Simulation summary

Task: estimate the r²SCAN ΔSCF on r²SCAN+rVV10 geometries result for a surface Al atom (bonded to 3 O, and to O of the adsorbate; 0.3 Å above the adsorbate-free surface's top heavy atom) beside intact adsorbed CO2 on Al₂O₃(0001) (α phase, clean surface) (coverage 0.73 per nm²).
Answer: Al 2p3/2 relative binding energy (substrate line set to zero) 0.42 eV, initial-state part of BE(Al 2p3/2) − BE(substrate Al 2p3/2) -0.05 eV and final-state contribution to the Al 2p3/2 core-level shift relative to the substrate peak 0.47 eV

Q: What does r²SCAN ΔSCF on r²SCAN+rVV10 geometries give for a surface Al atom (bonded to 6 Ru and 4 Al, and to F of the adsorbate; level with the adsorbate-free surface's top heavy atom) beside intact adsorbed BF3 on bare, unpassivated (110) RuAl (coverage 1.00 per nm²) (remark: its lab check passed, but had no case like this)?
A: The Al 2p3/2 relative binding energy (substrate line set to zero) is 0.69 eV, the initial-state part of BE(Al 2p3/2) − BE(substrate Al 2p3/2) is 0.81 eV and the final-state contribution to the Al 2p3/2 core-level shift relative to the substrate peak is -0.12 eV.